We ran HSE06 hybrid DFT on a (11$\bar{2}$0) slab of Al$_2$Cu$_3$NiHf$_2$ in #156 (thickness t = 4.1 Å) (remark: doubtful: it includes the strain energy of another functional's geometry) and found that its surface energy γ is 1.89 J m-2.

When AlNb$_4$B in #124 is calculated with GGA-PBEsol, the wavenumber of the lowest-lying optical phonon at the Brillouin zone centre (negative if imaginary) is 78.06 cm⁻¹.

We ran r2SCAN meta-GGA on Sn substituting for Sb (next to 3 Pt) in Ba2PtCuSb2 in P-6m2 (1 in 8) and found that its near-Fermi-level density of states (DOS, window half-width ≈ 0.4 eV) is 0.383 states/eV per atom.

When a (110) slab of SnTiS$_4$ in #74 (thickness t = 10.0 Å) is calculated with DFT-LDA, the valence band maximum below the vacuum level is 6.23 eV.

We ran GGA-PBEsol on substitutional Ni on the Ir site ($\mathrm{Ni_{Ir}}$) in PtCoIr in #107 (1 of 18 replaced) (remark: doubtful) and found that its M$_{tot}$ per cell is 0.518 μ_B.

We ran vdW-DF2 on substitutional Cl on the O site ($\mathrm{Cl_{O}}$) (site 1 of 4) in monazite-type lanthanum chromate(V) (1 of 16 replaced) and found that its M$_{tot}$ per cell is 4.999 μ_B and its largest single-site spin moment (m$_{max}$) is 1.663 μ_B.

We ran DFT-LDA on a (11$\bar{2}$0) slab of PtSrTeO$_6$ in #149 (thickness t = 7.9 Å) and found that its electron affinity χ is 5.61 eV.

When a (001) slab of B20 nickel monosilicide (thickness t = 6.7 Å) is calculated with PET-OMat-S (machine-learned potential), the surface energy γ is 0.89 J m-2.

When MoTa$_6$C$_7$ in #12 is calculated with rev-vdW-DF2, the near-Fermi-level density of states (DOS, window half-width ≈ 0.4 eV) is 0.334 states/eV per atom.

When a sheet of ordered ScSbSe$_{1.5}$Te$_{1.5}$ is calculated with r2SCAN meta-GGA, the lattice constant a is 4.095 angstrom, the lattice parameter b is 7.091 angstrom and the distance between the outermost atomic planes is 6.978 angstrom.

We ran sX-LDA on the (11-20) surface of La2LuScO6 in P3m1 (3.7 Å film) and found that its computed minimum direct band gap is 3.776 eV.

When GaZnCuIr in #119 is calculated with vdW-DF-C09, the near-Fermi-level density of states (DOS, window half-width ≈ 0.2 eV) is 0.303 states/eV per atom and the Fermi velocity averaged over the Fermi surface is 7.455 10⁵ m/s.